{"compound": "reaction Ni(CH2CHCH2)(Cp)* → Ni(cyclo[CCHCHCHCH])(CH2CHCH2)* + H* on Ni-terminated δ-Ni2Si(100) (axes b < a < c) precovered with 1.9 CH2CHCH2 per nm²", "system": "A = 1.05 nm²", "method": "RPBE//rev-vdW-DF2", "remark": "the barrier may be too high, as the path starts above the reactants' lowest state; it binds differently on the clean surface", "transition-state destabilization relative to the clean surface, both energies referenced to the gas (positive = less stable) [eV]": 1.22}
{"compound": "reaction Ru(dmbd)(CO)3* → Ru(CH3C(CH)C(CH2)CH3)(CO)3* + H* on Ru(10-15) precovered with 1.2 dmbd per nm²", "system": "1.69 nm² cell, dmbd: 2,3-dimethylbutadiene", "method": "optB88-vdW//rev-vdW-DF2", "remark": "the same calculation in rev-vdW-DF2 missed its lab check on clean surfaces' barriers; the clean surface was searched harder than the layer; it binds differently on the clean surface", "transition-state destabilization relative to the clean surface, both energies referenced to the gas (positive = less stable) [eV]": 0.69}
{"compound": "surface reaction MoI₄* + Si* ⟶ MoI₃* + SiI* over Si-terminated tetragonal MoSi₂(112) with 16.9 nm⁻² of preadsorbed Si", "system": "A = 1.24 nm²", "method": "r2SCAN+rVV10//rev-vdW-DF2", "remark": "the same calculation in rev-vdW-DF2 missed its lab check on clean surfaces' barriers; the layer has a lower arrangement that the search missed; the barrier may be too high, as the path starts above the reactants' lowest state; the surface itself rearranges; the layer rearranges into a lower form than its reference; the clean surface's value is doubtful", "transition-state destabilization relative to the clean surface, both energies referenced to the gas (positive = less stable) [eV]": 0.24}
{"compound": "HCOOH* → COOH* + H* on Ir(111) with 2.5 Me-amd per nm²", "system": "1.61 nm² cell, Me-amd: N,N'-dimethylacetamidinate", "method": "optB88-vdW//rev-vdW-DF2", "remark": "the same calculation in rev-vdW-DF2 missed its lab check on clean surfaces' barriers; it binds differently on the clean surface; the clean surface's cell may differ in width", "transition-state destabilization relative to the clean surface, both energies referenced to the gas (positive = less stable) [eV]": -0.14}